{"compound": "cubic YGa3", "space_group": "Pm-3m, #221", "system": "(221)-oriented surface", "method": "DFT (r2SCAN)", "work function [eV]": 3.8}
{"compound": "tetragonal Fe2CoCu", "space_group": "I4/mmm, #139", "system": "(112)-oriented surface", "method": "DFT (r2SCAN)", "work function [eV]": 4.9}
{"compound": "Mo3Ir", "space_group": "Pm-3n", "system": "(110) surface", "method": "DFT (r2SCAN)", "work function [eV]": 4.3}
{"compound": "tetragonal ThAgSn2", "space_group": "I4/mmm, #139", "system": "(112)-oriented surface", "method": "DFT (r2SCAN)", "work function [eV]": 3.9}
{"compound": "tetragonal Ti5ON4", "space_group": "I4/m, #87", "system": "(310)-oriented surface", "method": "DFT (r2SCAN)", "work function [eV]": 2.6}
{"compound": "hexagonal NbVInC", "space_group": "P63mc, #186", "system": "(10-10)-oriented surface", "method": "DFT (r2SCAN)", "work function [eV]": 4.0}
{"compound": "B2 MgAg", "space_group": "Pm-3m, #221", "system": "(211)-oriented surface", "method": "DFT (r2SCAN)", "work function [eV]": 3.7}
{"compound": "orthorhombic La3Sb2S", "space_group": "Fddd, #70", "system": "(102)-oriented surface", "method": "r2SCAN+rVV10", "work function [eV]": 3.1}
{"compound": "Zr3GeSi", "space_group": "Cmmm", "system": "(120) surface", "method": "DFT (r2SCAN)", "work function [eV]": 3.8}
{"compound": "tetragonal Ti2NbBi", "space_group": "P42/mmc, #131", "system": "(102)-oriented surface", "method": "DFT (LDA)", "work function [eV]": 4.1}
{"compound": "hexagonal MnCu4In", "space_group": "P63mc, #186", "system": "(21-30)-oriented surface", "method": "DFT (r2SCAN)", "work function [eV]": 4.3}
{"compound": "CrTi3Te6", "space_group": "C2/m", "system": "(11-1) surface", "method": "DFT (r2SCAN)", "work function [eV]": 5.1}